First-principles data

formula, space group, case, theory, remark, formation energy [eV]
CoNi, P-3m1, "neutral vacancy on the Ni sublattice, Ni-rich environment, 36 atoms per supercell", SevenNet-0 (machine-learned potential), -, 1.07
Ru2GeSn, P4/mmm, "neutral Ge vacancy, 32-atom cell, from the pure elements", SevenNet-l3i5 (machine-learned potential), doubtful: it relaxed to a cell whose proportions differ from the given one's by over 8%, 1.54
ZnNi2Se4, I41/amd, "neutral vacancy on the Zn sublattice, vs. pure elements, 28 atoms/cell", LDA, doubtful: it includes the strain energy of another functional's geometry, 1.30
W3ReS4Se4, Pmm2, "neutral antisite Se on the W sublattice (site 1 of 3), vs. pure elements, 24 atoms/cell", vdW-DF-C09, doubtful: it includes the strain energy of another functional's geometry, 4.72